Calculated properties

Calculations on a sheet of MoReSe4 in Cm (2 layers) with rev-vdW-DF2 yield a work function φ of 4.42 eV. With PBE, we obtain for an Al substitutional on Ga in Ta3Ga2 in No. 127 (1/12 substitution) a N(E) within ~0.4 eV of EF of 0.356 states/eV per atom. With LDA, we obtain for the (100) face of HfCoNiSi2 in No. 119 (7.4 Å thick layer) a N(E) within ~0.2 eV of EF of 0.760 states/eV per atom. With PBE, we obtain for the (11-20) surface of Zn5S3Se2 in R3m (3.9 Å film) an ionization potential of 6.02 eV. With r2SCAN+SOC, we obtain for the (11-20) face of AgAl in No. 166 (4.4 Å thick layer) a work function φ of 4.55 eV. With PBEsol, we obtain for K2Sn2CTe in No. 156 (remark: without LO-TO splitting) a highest phonon wavenumber at q = 0 (without LO–TO splitting) of 419 1/cm. Calculations on a Sn substitutional on In in Ag3In2BiO6 in No. 12 (1/6 substitution) with PET-MAD-S 1.6 (machine-learned potential) yield an energy of substitution of 0.07 eV. Calculations on TeSe11 in No. 5 with PET-OMAD-S+D3(BJ) (machine-learned potential) (remark: doubtful: it relaxed to a cell whose proportions differ from the given one's by over 8%) yield an E_f of 0.00 eV/atom. With PBEsol, we obtain for the (110) face of Ti2VC2N in No. 107 (8.4 Å thick layer) an avg. NN distance rNN of 2.023 angstrom, a vertical distance between the film's topmost and bottommost nuclei of 6.436 angstrom and a shortest interatomic distance d_min of 1.902 angstrom. With HSEsol, we obtain for a (100) surface slab of protactinium diantimonide (thickness: approx. 9 Å) a calculated direct gap Eg,dir of 0.292 eV. Calculations on an atomically thin sheet of GST124 with HSE06 yield a calculated largest energy gap near the Fermi level of 0.552 eV and a calculated gap between the highest occupied and lowest unoccupied levels of 0.552 eV. With PBE, we obtain for YTaSe3S3 in No. 6 (remark: doubtful: it includes the strain energy of another functional's geometry) an E_f of -0.90 eV/atom. With PBE, we obtain for a Cd substitutional on Ga (site 3 of 3) in In4Ga3AlN8 in No. 6 (1/6 substitution) (remark: doubtful) a total magnetic moment per cell of 0.263 Bohr magnetons and a maximum spin magnetic moment on a single atom of 0.055 Bohr magnetons. With r2SCAN+rVV10, we obtain for the (100) face of YPd2Sb2 in No. 129 (4.5 Å thick layer) a N(E) within ~0.2 eV of EF of 0.317 states/eV per atom. With SevenNet-0 (machine-learned potential), we obtain for tetragonal tin monoxide (remark: doubtful: it includes the strain energy of another functional's geometry) an E_f of -1.31 eV/atom. Experimentally, SnO (P4/nmm) has a formation enthalpy of -280.7 kJ/mol (298 K). With PBEsol, we obtain for B substituting for Si (site 3 of 10) in Ge2Si5 in R3m (1 in 30) an a of 3.866 angstrom, a lattice parameter c of 66.19 angstrom, an average distance from the impurity site to the 4 nearest atoms of 2.079 angstrom and a relative change in mean atomic volume of -2.219 %.